{"compound": "TiNiAl₂", "space_group": "P3m1, trigonal", "method": "HISS", "DOS within ~0.2 eV of E_F [states/eV per atom]": 0.219, "avg. Fermi velocity v_F [10⁵ m/s]": 2.690}
{"compound": "Ta₂WMo₂S₁₀", "space_group": "Cm, monoclinic", "system": "freestanding sheet, 2 layers", "method": "HISS", "DOS within ~0.2 eV of E_F [states/eV per atom]": 0.225}
{"compound": "V₄Rh", "space_group": "C2/m, monoclinic", "method": "DFT (PBEsol)", "DOS within ~0.2 eV of E_F [states/eV per atom]": 0.838}
{"compound": "TiMoAl4", "system": "(001) film, about 12 Å thick ({001} on the underlying tetragonal axes), with Cu for the outermost Ti", "method": "DFT (PBEsol)", "DOS within ~0.2 eV of E_F [states/eV per atom]": 0.804}
{"compound": "Zr₂GaC", "space_group": "R3m, rhombohedral", "method": "vdW-DF3-opt1", "DOS within ~0.2 eV of E_F [states/eV per atom]": 0.399, "avg. Fermi velocity v_F [10⁵ m/s]": 4.200}
{"compound": "Rh₂NiAl", "space_group": "Fm3̄m, cubic", "method": "DFT-LDA", "DOS within ~0.2 eV of E_F [states/eV per atom]": 1.332, "avg. Fermi velocity v_F [10⁵ m/s]": 2.027, "spin polarization ratio near the Fermi energy [%]": -32.18, "maximum site-projected spin moment [Bohr magnetons]": 0.684}
{"compound": "SrYPt2P2", "space_group": "P-3m1", "system": "(11-20) surface, 6.1 Å film", "method": "DFT-LDA", "DOS within ~0.2 eV of E_F [states/eV per atom]": 0.787}
{"compound": "SrIrCuZn", "space_group": "R3m, rhombohedral", "system": "(112̄0)-oriented surface, 10.7 Å film", "method": "mBEEF", "DOS within ~0.2 eV of E_F [states/eV per atom]": 0.419}
{"compound": "ZrIr₂Si", "system": "(001)-oriented slab, about 10 Å thick (on the ordered crystal's own axes), with Ni for the outermost Ir", "method": "MS-PBEl", "DOS within ~0.2 eV of E_F [states/eV per atom]": 0.546}
{"compound": "Sc2HfIn3", "space_group": "P4/mmm", "method": "rev-vdW-DF2", "DOS within ~0.2 eV of E_F [states/eV per atom]": 0.973}
{"compound": "ErV₂Ga₄", "space_group": "I4/mmm, tetragonal", "method": "HISS", "DOS within ~0.2 eV of E_F [states/eV per atom]": 0.255, "spin polarization ratio near the Fermi energy [%]": 2.95, "maximum site-projected spin moment [Bohr magnetons]": 2.875}
{"compound": "Fe2Al", "space_group": "I41/amd", "system": "(001) surface, 22.3 Å film", "method": "GAM", "DOS within ~0.2 eV of E_F [states/eV per atom]": 0.696, "spin polarization ratio near the Fermi energy [%]": -43.43, "maximum site-projected spin moment [Bohr magnetons]": 2.656}
{"compound": "Sn6AsTe3S2", "space_group": "C2/m", "system": "(010) surface, 12.7 Å film", "method": "r²SCAN+SOC", "DOS within ~0.2 eV of E_F [states/eV per atom]": 0.297}
{"compound": "millerite (NiS)", "space_group": "R3m", "system": "(11-20) surface, 9.4 Å film", "method": "r2SCAN meta-GGA", "DOS within ~0.2 eV of E_F [states/eV per atom]": 0.430}
{"compound": "CrRh₃", "space_group": "Pm3̄m, cubic", "system": "(111)-oriented surface, 8.6 Å film", "method": "r2SCAN meta-GGA", "DOS within ~0.2 eV of E_F [states/eV per atom]": 1.085, "spin polarization ratio near the Fermi energy [%]": 36.71, "maximum site-projected spin moment [Bohr magnetons]": 3.475}
{"compound": "TaMo2Si6", "space_group": "C2/m", "method": "DFT (PBEsol)", "DOS within ~0.2 eV of E_F [states/eV per atom]": 0.297}
{"compound": "MnIr₃", "space_group": "Pm3̄m, cubic", "system": "(111)-oriented surface, 6.5 Å film", "method": "r2SCAN meta-GGA", "DOS within ~0.2 eV of E_F [states/eV per atom]": 1.111, "spin polarization ratio near the Fermi energy [%]": 32.44, "maximum site-projected spin moment [Bohr magnetons]": 4.057}
{"compound": "Au₃In₃Sn", "space_group": "R3̄, rhombohedral", "system": "(0001)-oriented surface, 11.3 Å film", "method": "HSE06 hybrid DFT", "DOS within ~0.2 eV of E_F [states/eV per atom]": 0.413}
{"compound": "L21 ZrCu₂In", "system": "(110)-oriented surface, 4.5 Å film", "method": "r2SCAN meta-GGA", "DOS within ~0.2 eV of E_F [states/eV per atom]": 0.692}
{"compound": "LaIrZn", "space_group": "P6̄m2, hexagonal", "method": "DFT-LDA", "DOS within ~0.2 eV of E_F [states/eV per atom]": 0.469, "avg. Fermi velocity v_F [10⁵ m/s]": 4.118}
{"compound": "WPt₂Cu", "space_group": "P4/mmm, tetragonal", "system": "(110)-oriented surface, 3.9 Å film", "method": "SOGGA", "DOS within ~0.2 eV of E_F [states/eV per atom]": 0.853}
{"compound": "Mn₂IrAl", "space_group": "F4̄3m, cubic", "method": "PBEsol+SOC", "DOS within ~0.2 eV of E_F [states/eV per atom]": 1.208, "maximum site-projected spin moment [Bohr magnetons]": 3.360, "max. abs. orbital moment on a single atom [Bohr magnetons]": 0.065}
{"compound": "Y2CoZn", "space_group": "P4/mmm", "system": "(110) surface, 9.6 Å film", "method": "r2SCAN meta-GGA", "DOS within ~0.2 eV of E_F [states/eV per atom]": 0.808, "spin polarization ratio near the Fermi energy [%]": -18.46, "maximum site-projected spin moment [Bohr magnetons]": 1.453}
{"compound": "L12 Ni₃Ge", "system": "(311)-oriented surface, 4.3 Å film", "method": "DFT (PBEsol)", "DOS within ~0.2 eV of E_F [states/eV per atom]": 1.104}
{"compound": "In3Te2", "space_group": "R-3m", "system": "(11-20) surface, 4.3 Å film", "method": "vdW-DF3-opt1", "remark": "doubtful", "DOS within ~0.2 eV of E_F [states/eV per atom]": 0.281}
{"compound": "Ca₂Cu₂Ga", "space_group": "C2/c, monoclinic", "system": "(100)-oriented surface, 13.7 Å film", "method": "DFT-LDA", "DOS within ~0.2 eV of E_F [states/eV per atom]": 0.547}
{"compound": "TiMoSi", "space_group": "P6̄2m, hexagonal", "system": "(101̄0)-oriented surface, 11.9 Å film", "method": "r2SCAN meta-GGA", "DOS within ~0.2 eV of E_F [states/eV per atom]": 0.705}
{"compound": "TiRuRhZn", "system": "(110)-oriented slab, about 9 Å thick", "method": "optPBE-vdW", "DOS within ~0.2 eV of E_F [states/eV per atom]": 0.644}
{"compound": "In₃Se₂", "space_group": "R3̄m, rhombohedral", "system": "(101̄1)-oriented surface, 3.5 Å film", "method": "TM", "DOS within ~0.2 eV of E_F [states/eV per atom]": 0.483}
{"compound": "Nb₅Cu", "space_group": "P4/mmm, tetragonal", "method": "HSE06 hybrid DFT", "DOS within ~0.2 eV of E_F [states/eV per atom]": 0.807}
{"compound": "Co₂PdNi", "space_group": "I4̄m2, tetragonal", "method": "DFT (PBEsol)", "DOS within ~0.2 eV of E_F [states/eV per atom]": 1.139, "avg. Fermi velocity v_F [10⁵ m/s]": 2.870, "spin polarization ratio near the Fermi energy [%]": -73.83, "G_VRH [GPa]": 98.95, "modulus of elasticity (Hill average) [GPa]": 258.5, "c11 [GPa]": 293.0}
{"compound": "MgNi6Ga8", "space_group": "R-3", "system": "(0001) surface, 9.6 Å film", "method": "r2SCAN meta-GGA", "DOS within ~0.2 eV of E_F [states/eV per atom]": 0.297}